DFT results

Q: What does DFT (PBEsol) give for Mn1 Pt2 Zr1(100) (I4/mmm) (8.0 Å thin film)?
A: The work function φ is 4.3 eV.

Task: estimate the DFT (r2SCAN) result for Br2 Cl4 Cs2 Hf1(100) (C2/m) (12.7 Å thin film).
Answer: calculated minimum direct band gap 4.222 eV

Q: What does DFT-LDA give for Cd_{Mg} in ordered CaMg0.5Zn1.5 (P63/mmc) (substituted fraction x = 1/6) (remark: doubtful: it includes the strain energy of another functional's geometry)?
A: The substitution energy E_sub is -0.5 eV.

Q: What does DFT (r2SCAN) give for the (100) surface of SrIr2In2 (P4/nmm) (4.5 Å film)?
A: The DOS within ~0.2 eV of EF is 0.462 states/eV per atom.

Task: estimate the optB88-vdW result for Pd1 Zn3(100) (I4/mmm) (3.8 Å thin film) (remark: doubtful).
Answer: DOS within ~0.2 eV of EF 0.414 states/eV per atom

Q: What does hybrid DFT (HSE06) give for Mg_{Ge}^{0} in Ge1 Mg2 Sc1 (P4/mmm) (32-site supercell)?
A: The DOS within ~0.4 eV of EF is 0.306 states/eV per atom.

Q: What does DFT (PBEsol) give for a neutral O vacancy (next to 1 V) in VNbW2O10 (P4mm) (28-atom cell, from the pure elements) (remark: doubtful)?
A: The energy of formation is 3.5 eV.

Task: estimate the DFT (r2SCAN) result for C2 Mg1 (P42/mnm).
Answer: average volume per atom 13 Å³ per atom

Task: estimate the HSEsol result for Cd1 In1 Sb1 Se1(11-20) (R3m) (6.7 Å thin film).
Answer: electron affinity (EA) 3.9 eV

Task: estimate the DFT (PBEsol) result for V_{Sn}^{0} (next to 1 Ge and 3 Sn) in ordered Sn0.375Ge0.375Si0.25 (R3m) (32-site supercell, all Δμ = 0 relative to the elemental phases).
Answer: energy of formation 0.2 eV

Task: estimate the r2SCAN+SOC result for Ta2AuAl (I4/mmm) (remark: doubtful: it includes the strain energy of another functional's geometry).
Answer: ΔHf -0.3 eV atom⁻¹

Q: What does hybrid DFT (HSE06) give for Au1 Ga2 La1 Pt1(110) (P4/nmm) (6.6 Å thin film)?
A: The work function φ is 3.8 eV.

Task: estimate the DFT (r2SCAN) result for Al3 Ga2 Mg2 (C2/m).
Answer: DOS within ~0.4 eV of EF 0.281 states/eV per atom

Task: estimate the optPBE-vdW result for awaruite (Ni3Fe).
Answer: calculated band gap 0.0 eV

Task: estimate the DFT (PBEsol) result for Cu1 Rh3 Y2 (R-3m).
Answer: incompressibility 155 GPa

Task: estimate the DFT (r2SCAN) result for S5 Sn4 (I4/m).
Answer: a 8.886 Å and c-axis length 5.581 Å

Task: estimate the DFT (PBEsol) result for Mn5 Ta4 Ti1 (P4/mmm).
Answer: incompressibility 244 GPa

Q: What does PET-OMat-S (machine-learned potential) give for the (100) surface of Zr2InAl (I-4m2) (8.3 Å film)?
A: The surface energy is 1.4 J/m^2.

Task: estimate the r2SCAN+SOC result for the (100) surface of IrAu2Zn5 (I4/mmm) (6.0 Å film) (remark: doubtful: it includes the strain energy of another functional's geometry).
Answer: surface energy 1.3 J/m^2

Q: What does DFT (PBEsol) give for Co4 Nb1 Zr1 (F-43m)?
A: The ΔHf is -0.3 eV atom⁻¹.

Q: What does r2SCAN+D4 give for the (100) surface of Ba2Cu2O3 (C2/m) (6.5 Å film)?
A: The surface energy is 0.6 J/m^2.

Q: What does DFT (r2SCAN) give for Co2 Ge2 Y1(100) (P4/nmm) (6.0 Å thin film)?
A: The mean NN distance is 2.426 Å, the height difference between the highest and lowest nuclei in the film is 4.371 Å and the min. internuclear distance is 2.242 Å.

Q: What does PET-OMat-S (machine-learned potential) give for Hf2 N6 Nb1 Zr3 (P4mm)?
A: The incompressibility is 254 GPa.

Q: What does DFT-LDA give for a neutral Cl vacancy (site 1 of 3) in TlMo2O2Cl7 (Pmmn) (24-atom cell, from the pure elements) (remark: doubtful: it includes the strain energy of another functional's geometry)?
A: The energy of formation is 2.3 eV.